Simulation summary

DFT-PBEsol gives PtSn₃P₂ (P1, triclinic) ((001) in-plane biaxial strain of -2.4%) an a-axis lattice constant of 5.265 Å, a lattice parameter b of 5.898 Å, a unit-cell edge length c of 9.077 Å, a density of 7.699 g/cm^3, an average nearest-neighbour interatomic distance of 2.472 Å and a shortest bond length from Sn to its first coordination sphere of 2.507 Å. DFT-PBE gives PtAl2 (I4/mmm) a density of 8.989 g/cm^3, an average nearest-neighbour interatomic distance of 2.600 Å, an a-axis lattice constant of 3.412 Å, a unit-cell edge length c of 7.904 Å and a ⟨dNN⟩ (Pt site, 8-fold coordination) of 2.717 Å. In experiments on PtAl2 (Fm-3m), the density is 7.963 g/cm³ (X-ray). DFT-r2SCAN predicts that CsSnClIBr (P4/mmm) has an a-axis lattice constant of 6.095 Å, a unit-cell edge length c of 22.13 Å, a density of 3.990 g/cm^3, an average nearest-neighbour interatomic distance of 3.128 Å, a shortest bond length from Sn to its first coordination sphere of 2.721 Å and a maximum distance from Sn to its first-shell neighbors of 3.048 Å. DFT-PBE gives Hf2Au (I4/mmm) (+0.75% biaxial strain in the (001) plane) a computed E_gap of 0.00 eV.